Simulation summary

SiBrCH3 surface species on an WSi2(112) slab (tetragonal, Si-terminated) by rev-vdW-DF2 (remark: this method missed its lab check) → formation energy relative to CH4(g), SiH4(g), HBr(g) and H2(g) -1.50 eV
CoO⁻ + Cl dissociation channel of electron attachment to an isolated CoOCl molecule by PBE0-D3(BJ)//ωB97X-D3(BJ) (remark: not checked against measurements; a ground state's spin is unsure) → 0 K thermochemical threshold energy 2.56 eV
gas-phase reaction AlH2(Me-amd) → AlH(CH3NC(CH2)NCH3) + H2, Me-amd: N,N'-dimethylacetamidinate by transition-state theory on PBE0-D3(BJ) with Lindemann falloff (remark: the same calculation in ωB97M-V missed its lab check on main-group rates) → log10 of the rate coefficient in s⁻¹ at 300 °C with N2 as bath gas at 100 Pa -7.1
β-Si3N4(0001) (OH: 6.0 nm⁻², NH: 6.0 nm⁻²), etch step (*N)2(*NH)SiF + H2O(g) → (*N)(*NH)SiF(OH) + *NH (H2O breaking the Si-N back bond (to *N)), simulation box with 1.50 nm² in-plane area by rev-vdW-DF2//r2SCAN+rVV10 (remark: not checked against measurements; the surface is metastable, as it has a lower form) → E_ads = E(surface + reactant) − E(surface) − E(reactant) -0.52 eV, ΔE (separated reactants → product) 0.53 eV, ΔE_rxn (separated reactants → product, best site found) 0.11 eV
Al–Cl scission on Al/Co-terminated CoAl(110) (*Al(CH3CH(CH2)CH3)Cl → *Al(CH3CH(CH2)CH3) + *Cl) by rev-vdW-DF2 (remark: this method missed its lab check) → intrinsic activation energy of the surface step, from the adsorbed reactant 0.16 eV
an isolated pair of neutral V and Se atoms, lowest electronic state found, relative to the separate atoms by scalar-relativistic LDA (remark: not checked against measurements) → potential energy of interaction with the atoms 0.25 Å apart 8336.1 eV, potential energy of interaction with the atoms 0.3 Å apart 5429.4 eV, potential energy of interaction with the atoms 0.35 Å apart 3749.8 eV, potential energy of interaction with the atoms 0.4 Å apart 2599.9 eV, potential energy of interaction with the atoms 0.45 Å apart 1807.8 eV, potential energy of interaction with the atoms 0.5 Å apart 1293.9 eV
amorphous HfO2 surface with OH at an areal density of 6.7 nm⁻², Cl atom (in Cl4MoO; bonded to Mo; one of 3 alike) of reacted MoOCl4 (split into Cl3MoO (on O) and Cl (on Hf)), areal coverage of 0.84 per square nanometer by r2SCAN+rVV10 (remark: one small patch, and a learned potential made the glass; other products may be lower) → bond length d(Cl-Mo) 2.29 angstrom, height relative to the topmost heavy atom of the surface before adsorption 3.8 angstrom
MgO (Fm-3m, #225), B_{Mg} defect, spin-1/2 defect with charge 0 in a roughly C_3v configuration by DD-PBE0 on HSE06 geometries → total spin-up minus spin-down population of the B atoms 0.68 electrons, total spin-up minus spin-down population of the Mg atoms 0.04 electrons, total spin-up minus spin-down population of the O atoms 0.28 electrons
the reaction SiCl2I* → SiClI* + Cl* on Si/Ti-terminated C54-TiSi2(131) (axes a < b < c) by r2SCAN+rVV10//rev-vdW-DF2 (remark: the same calculation in rev-vdW-DF2 missed its lab check; the saddle is mainly another motion than the bond's breaking; further bonds break past the saddle) → intrinsic activation energy of the surface step, from the adsorbed reactant 0.46 eV
BN adsorbed on Ru(10-15) by r2SCAN+rVV10//rev-vdW-DF2 (remark: the same calculation in rev-vdW-DF2 missed its lab check) → formation energy E_f with respect to gaseous BH3, NH3 and H2 -2.32 eV
fcc Cu, Ru–vacancy pair moving on the Cu sublattice, path: the lowest for long-range travel by DFT (PBEsol) → Em 1.31 eV
the gas-phase dissociative ionization e⁻ + Se(OH)(OiPr) → Se(OH) + OiPr⁺ (rearranged) + 2 e⁻ by B2GP-PLYP-D3(BJ)//ωB97X-D3(BJ) (remark: not checked against measurements) → 0 K thermochemical threshold energy 8.11 eV
ethanol on the clean Mo(110) surface, 0.89 intact molecules per nm² by RPA@PBEsol//r2SCAN+rVV10 (remark: not checked against measurements) → adsorption energy E_ads (negative = exothermic) -0.77 eV
(2×1) reconstruction of clean Si(001), band of the scissor of SiH2 bonded to C and Si (one mode per cell) at the reacting site after the step SiH3CH3(g) → SiH2CH3* + H* (at the two atoms of one dimer (bare Si and bare Si)), computational cell 2.4 nm² in area by DFT (PBEsol) (remark: the product may have lower forms) → harmonic vibrational frequency 885 cm-1
a-Ga-Zn-O (cation ratio Ga:Zn = 1:2), Zn atom (bonded to 4 O at 1.92 to 2.13 Å), quenched sample no. 1, free of defects by r2SCAN with semicore states (remark: such values missed their lab check; a learned potential made the glass) → electric quadrupole interaction constant C_Q(⁶⁷Zn) 24.2 MHz
bare (111)-oriented Cu2O surface, ordered monolayer of the phosphonic acid C4H11O3P (R-PO(OH)2 → RPO3H* + H*, R = butyl, H* on a surface anion), Γ = 4.84 molecules nm⁻², 3/cell by optB88-vdW on rev-vdW-DF2 geometries (remark: this kind of calculation missed its lab check; such changes were mostly too negative; a non-stoichiometric surface may be more stable; not every molecule is bonded to the surface; protons moved, so the layer isn't quite the equation's product; includes a rearrangement of the surface) → vacuum level shift ΔE_vac on coating, excluding band bending -1.31 eV
zinc-blende GaP, Zr_{Ga} defect, +1 charge state, 1 × 10²⁰ defects per cm³, excluding phonon scattering by free carriers by PBEsol (partly with r2SCAN force constants) + T-matrix and Boltzmann transport (remark: the same calculation in r2SCAN missed its lab check on dopants that give free carriers; the defect's scattering is probably a little low; from a small supercell, whose images affect the defect strongly) → average inverse relaxation time for phonon-defect scattering at 0.5 THz (force-constant change ΔK only) 0.054 ns⁻¹, average inverse relaxation time for phonon-defect scattering at 1 THz (force-constant change ΔK only) 1.1 ns⁻¹, average inverse relaxation time for phonon-defect scattering at 1.5 THz (force-constant change ΔK only) 8.5 ns⁻¹, average inverse relaxation time for phonon-defect scattering at 2 THz (force-constant change ΔK only) 60 ns⁻¹, average inverse relaxation time for phonon-defect scattering at 3 THz (force-constant change ΔK only) 63 ns⁻¹
bare amorphous Al2O3, surface Al atom (bonded to 3 O, and to Cl of the adsorbate; 0.2 Å below the adsorbate-free surface's top heavy atom) beside intact adsorbed AlMe2Cl, coverage 0.90 per nm² by PBEsol ΔSCF on r2SCAN+rVV10 geometries (remark: its lab check passed, but had no case like this; one small patch, and a learned potential made the glass; its calibration, in a metal, may not carry over; at best metastable, as a reacted form is lower) → EB(Al 2p3/2) (adsorbate-free surface E_vac = 0, calibrated to one experimental line) 79.82 eV
gas-phase dissociative ionization e⁻ + GeMe2Et → GeMeEt + CH3⁺ + 2 e⁻ by CCSD(T)//ωB97X-D3(BJ) (remark: not checked against measurements) → 0 K thermochemical threshold energy 11.87 eV
amorphous In-Ga oxide (In:Ga = 1:1), O atom (bonded to 2 In and 2 Ga; 3.68 Å from the defect) at interstitial H (charge +1; as a hydroxyl; nearest metals Ga at 2.4 Å, Ga at 2.5 Å, In at 2.5 Å, In at 2.6 Å and Ga at 3.1 Å) by HSE06 on r2SCAN geometries (remark: such values missed their lab check; a learned potential made the glass; the sign means little, as η is near 1) → oxygen-17 quadrupolar coupling C_Q 2.54 MHz
wurtzite ZnO (P63mc), N on O's site, charge -1, no free-carrier scattering, 1e20 defects/cm³ by PBEsol (partly with r2SCAN force constants) + T-matrix and Boltzmann transport (remark: the same calculation in r2SCAN missed its lab check on dopants that give free carriers; the defect's scattering is probably a little low; the longest shear waves are probably too slow) → mean defect-induced phonon scattering rate at 0.5 THz 0.0039 ns⁻¹, mean defect-induced phonon scattering rate at 1 THz 0.063 ns⁻¹
breaking of the Ta-O bond in a cluster model of Ta2O5, TaO(OH)2-OTaO(OH)2, by aqueous H2O2 along a pathway that preserves the latter's O-O bond, 3 additional explicit water molecules, 1 M etchant, pathway in which the metal first binds the incoming group by ωB97M-V/C-PCM//B3LYP-D4 (remark: this method missed its lab check; the metal has fewer neighbors than in many solids, so may react far more easily than its film; the metal may hold too few waters; ωB97M-V's barriers on metals are below measured ones; forms with a further bridge, which can be much lower, were left out) → activation free energy at 25 °C (largest rise from the reactants or any earlier minimum) 68.2 kJ mol⁻¹, log10 of the pseudo-first-order Eyring rate constant per bond in s⁻¹ at 25 °C and 1 mol/L etchant 0.8
3C-SiC (F-43m) with Al on 0.926% of the Si sites (4.5×10²⁰ cm⁻³), periodic array of neutral dopants, at the undoped r2SCAN lattice, no spin-orbit coupling by LAK on r2SCAN geometries (remark: the same calculation in HSE06 missed its lab check) → optical effective mass m*_opt (undoped host, rigid bands, same hole concentration) 0.686 m_0, unscreened plasmon energy of the undoped host at matched hole density in the rigid-band approximation (RBA) 0.949 eV
gaseous IrH(PF3)2, name: hydridobis(trifluorophosphine)iridium by r2SCAN-D4//ωB97X-D3(BJ) (remark: not checked against measurements) → ionization energy without geometry relaxation 8.90 eV, adiabatic ionization energy 8.01 eV, electron affinity at the fixed neutral geometry 1.50 eV, electron affinity E(optimized neutral) − E(optimized anion) 2.23 eV, anion VDE 2.74 eV
Si2ON2 (Cmc21), interstitial H by r2SCAN with HSE06 band edges (remark: a lower state may be missing; such peaks were too low in GaN) → PL peak position for radiative hole capture by the -1 charge state 1.32 eV
the aqueous oxidation of the Si-Si bond of Si(SiH3)(NH2)(OH)-SiH3 (a cluster model of silicon with nitrogen) by H2O2, 3 further explicit waters, etchant at 1 mol/L, multistep oxidation by r2SCAN-D4/SMD//B3LYP-D4 (remark: this method missed its lab check; the change with temperature is unreliable) → log10 of the pseudo-first-order Eyring rate constant per bond in s⁻¹ at 80 °C and 1 mol/L etchant 5.3
LiTaO3 (R3c, #161), LiNbO3 structure, (10-10) biaxial tension, equal in-plane strains, zero out-of-plane normal stress by r2SCAN meta-GGA → through-thickness strain at 0.8% equibiaxial strain -0.4 %, through-thickness strain at 2% equibiaxial strain -1.0 %, through-thickness strain at 4% equibiaxial strain -1.8 %
an O vacancy with added F near the interface of amorphous SiO2 on amorphous InGaZnO4, 0.7 Å into the amorphous InGaZnO4 from interface 2 by HSE06 hybrid DFT (remark: one site in one model; not checked against measurements) → F binding energy at fixed charge state q = +1 (free-atom reference, positive = bound) 5.86 eV
water attack on cluster-modeled SiGe (SiF3-GeH3) with Si-Ge bond rupture in aqueous solution, in neat water with 3 additional explicit waters, associative route by LC-ωPBE-D3(BJ)/SMD//B3LYP-D4 (remark: this method missed its lab check; ωB97M-V's barriers for Ge and SiGe are far above those from measured etch rates) → activation free energy at 25 °C (largest rise from the reactants or any earlier minimum) 94.3 kJ mol⁻¹, log10(k_Eyring/s⁻¹) per bond at 25 °C in pure water -3.7
gaseous (CH2SiH2)3⁺, doublet, cation of: 1,3,5-trisilacyclohexane by ωB97X-D3(BJ) → lowest Hirshfeld group spin population ρs(SiH2) 0.00, maximum Hirshfeld spin population on a single SiH2 group 0.24
breakup of free CHClI2⁻ (a cluster of weakly interacting fragments) into the CHClI⁻ anion and neutral I by ωB97M-V//ωB97X-D3(BJ) (remark: not checked against measurements) → D(0 K) 1.67 eV
two-atom system of uncharged Ne and Sc in free space, lowest electronic state found, unrestricted calculation by scalar-relativistic CCSD(T) (remark: unlike r2SCAN's) → net number of unpaired spins at a separation of 0.8 Å 1